Simulation summary

## ReCs₃O₄ (I-42m), Rb substituting for Cs (site 1 of 2), 1 in every 12 substituted
B3PW91 results
calculated width of the largest electronic gap close to E_F: 3.443 eV
calculated energy of the lowest unoccupied state relative to the highest occupied state: 3.443 eV

## CdAs₂ (I4₁22), Li substituting for As, 1 in every 16 substituted
HSE06 results
calculated width of the largest electronic gap close to E_F: 0.726 eV
calculated energy of the lowest unoccupied state relative to the highest occupied state: 0.726 eV
expt.: undoped CdAs2 (tetragonal, I4122): band gap 1.0 eV

## TlKO₂ (R-3m)
HSE06 results
calculated width of the largest electronic gap close to E_F: 2.114 eV
calculated energy of the lowest unoccupied state relative to the highest occupied state: 2.114 eV

## Zn₅Mg₂O₇ (Imm2), neutral Zn vacancy (site 3 of 3), supercell size: 28 atoms
PBEsol results
remark: doubtful: the moment doesn't fit the electron count, so bands are partly filled on this k-mesh
calculated width of the largest electronic gap close to E_F: 1.206 eV
calculated energy of the lowest unoccupied state relative to the highest occupied state: 0.000 eV

## SnZnKCs (P2₁/m), neutral Sn self-interstitial, supercell size: 32 atoms
PBEsol results
calculated width of the largest electronic gap close to E_F: 0.240 eV
calculated energy of the lowest unoccupied state relative to the highest occupied state: 0.240 eV

## Sr₃Li₄Si₂N₆ (C2/m), neutral Sr vacancy (16-fold site), supercell size: 45 atoms
r²SCAN+D3(BJ)-ATM results
remark: doubtful: the moment doesn't fit the electron count, so bands are partly filled on this k-mesh
calculated width of the largest electronic gap close to E_F: 2.617 eV
calculated energy of the lowest unoccupied state relative to the highest occupied state: 0.000 eV

## beta-Ga₂O₃
HISS results
calculated width of the largest electronic gap close to E_F: 5.531 eV
calculated energy of the lowest unoccupied state relative to the highest occupied state: 5.531 eV
expt.: band gap 4.9 eV (monoclinic)

## Zn₅CdSSe₅ (P3m1)
r2SCAN results
calculated width of the largest electronic gap close to E_F: 1.784 eV
calculated energy of the lowest unoccupied state relative to the highest occupied state: 1.784 eV

## wurtzite MgSe (P63mc), Sn substituting for Se, 1 in 24
N12-SX results
calculated width of the largest electronic gap close to E_F: 0.997 eV
calculated energy of the lowest unoccupied state relative to the highest occupied state: 0.731 eV
cell spin magnetic moment: 2 Bohr magnetons
largest on-site spin moment: 0.610 Bohr magnetons
expt.: undoped MgSe (zinc blende, F-43m): band gap 4.05 eV (300 K)

## AlGa₅PAs₅ (Cm), neutral As vacancy (site 3 of 5), supercell size: 36 atoms
HSE06 results
calculated width of the largest electronic gap close to E_F: 0.893 eV
calculated energy of the lowest unoccupied state relative to the highest occupied state: 0.000 eV

## RbGd2CuS4 (Cmcm), Lu substituting for Gd, 12.5% Lu
HSE06 results
calculated width of the largest electronic gap close to E_F: 1.633 eV
calculated energy of the lowest unoccupied state relative to the highest occupied state: 1.633 eV
cell spin magnetic moment: 49 Bohr magnetons
largest on-site spin moment: 7.008 Bohr magnetons

## CuScOS (R-3m), Se substituting for O, 1 in every 8 substituted
LDA results
calculated width of the largest electronic gap close to E_F: 0.844 eV
calculated energy of the lowest unoccupied state relative to the highest occupied state: 0.844 eV

## ilmenite-type ZnGeO₃ (R-3), Nb substituting for Ge, 7.14% Nb substitution
HSE06 results
calculated width of the largest electronic gap close to E_F: 3.487 eV
calculated energy of the lowest unoccupied state relative to the highest occupied state: 0.989 eV
cell spin magnetic moment: 1 Bohr magnetons
largest on-site spin moment: 0.552 Bohr magnetons

## Lu₂Ba₂O₅ (Ima2), Se substituting for O (site 1 of 3), 1 in every 20 substituted
DD-r²SCANH results
calculated width of the largest electronic gap close to E_F: 4.866 eV
calculated energy of the lowest unoccupied state relative to the highest occupied state: 4.866 eV

## Zr₂N₂O (I4/mmm), neutral Zr self-interstitial, supercell size: 25 atoms
r²SCAN+D3(BJ)-ATM results
remark: doubtful: the moment doesn't fit the electron count, so bands are partly filled on this k-mesh
calculated width of the largest electronic gap close to E_F: 1.460 eV
calculated energy of the lowest unoccupied state relative to the highest occupied state: 0.000 eV

## ScIn2GaN4 (Cm), Cd substituting for Sc, 1 in 4
mTASK results
calculated width of the largest electronic gap close to E_F: 1.651 eV
calculated energy of the lowest unoccupied state relative to the highest occupied state: 0.000 eV

## chalcopyrite GaCuSe₂
TASK results
calculated width of the largest electronic gap close to E_F: 1.029 eV
calculated energy of the lowest unoccupied state relative to the highest occupied state: 1.029 eV
expt.: band gap 1.63 eV

## CdAgLaP₂ (P3m1)
PBEsol results
calculated width of the largest electronic gap close to E_F: 0.619 eV
calculated energy of the lowest unoccupied state relative to the highest occupied state: 0.619 eV

## AgCl (R3m), Cu substituting for Ag (site 1 of 4), 1 in 16
MS0 results
calculated width of the largest electronic gap close to E_F: 0.899 eV
calculated energy of the lowest unoccupied state relative to the highest occupied state: 0.899 eV
expt.: undoped AgCl (rock-salt, Fm-3m): band gap 3.3 eV (indirect)

## Zr₃Se₄Te₂, neutral Se vacancy (site 2 of 2) in a sheet, supercell size: 27 atoms
HSE06 results
calculated width of the largest electronic gap close to E_F: 0.836 eV

## In4Ga3AlSb8 (Pm)
r²SCANh results
calculated width of the largest electronic gap close to E_F: 0.567 eV
calculated energy of the lowest unoccupied state relative to the highest occupied state: 0.567 eV

## AuYOSe (Cmme), S substituting for O, 1 in every 8 substituted
PBEsol0 results
calculated width of the largest electronic gap close to E_F: 1.874 eV
calculated energy of the lowest unoccupied state relative to the highest occupied state: 1.874 eV

## pyrite-type SiN₂, Cr substituting for Si, 1 in every 16 substituted
sX-LDA results
remark: doubtful
calculated width of the largest electronic gap close to E_F: 4.239 eV

## Fr2GeAs2 (C2/c)
PBEsol results
calculated width of the largest electronic gap close to E_F: 0.604 eV
calculated energy of the lowest unoccupied state relative to the highest occupied state: 0.604 eV

## Sn₂Zn₃MgO₈ (C2/m), neutral Zn vacancy (6-fold site), supercell size: 28 atoms
optB88-vdW results
calculated width of the largest electronic gap close to E_F: 1.540 eV
calculated energy of the lowest unoccupied state relative to the highest occupied state: 0.000 eV

## AuAsTe (Pca2₁)
mBEEF results
calculated width of the largest electronic gap close to E_F: 0.355 eV
calculated energy of the lowest unoccupied state relative to the highest occupied state: 0.355 eV

## MoSc₆O₁₂ (R-3), Sn substituting for Sc, 1 in every 18 substituted
HSE06 results
calculated width of the largest electronic gap close to E_F: 2.078 eV
calculated energy of the lowest unoccupied state relative to the highest occupied state: 1.743 eV
cell spin magnetic moment: 1 Bohr magnetons
largest on-site spin moment: 0.594 Bohr magnetons

## Ba2WO3F4 (Cc), As substituting for O (site 3 of 3), 1 in 12
RS-DDH results
calculated width of the largest electronic gap close to E_F: 3.549 eV
calculated energy of the lowest unoccupied state relative to the highest occupied state: 3.549 eV
cell spin magnetic moment: 1 Bohr magnetons
largest on-site spin moment: 0.399 Bohr magnetons

## RbCsC₂ (Pnma), neutral Cs vacancy, supercell size: 32 atoms
LDA results
calculated width of the largest electronic gap close to E_F: 3.290 eV
calculated energy of the lowest unoccupied state relative to the highest occupied state: 0.000 eV

## Ruddlesden-Popper Ba2ZrO4 (I4/mmm), H substituting for O (next to 2 Zr), 1 in 20
r2SCAN results
calculated width of the largest electronic gap close to E_F: 3.724 eV
calculated energy of the lowest unoccupied state relative to the highest occupied state: 0.000 eV

## Zn₄SSe₂Te (R3m), O substituting for S, 1 in every 4 substituted
DD-r²SCANH results
calculated width of the largest electronic gap close to E_F: 0.921 eV
calculated energy of the lowest unoccupied state relative to the highest occupied state: 0.921 eV

## Ga₂In₂S₅Se (C2), neutral S vacancy (site 1 of 3), supercell size: 30 atoms
optB88-vdW results
calculated width of the largest electronic gap close to E_F: 0.520 eV
calculated energy of the lowest unoccupied state relative to the highest occupied state: 0.520 eV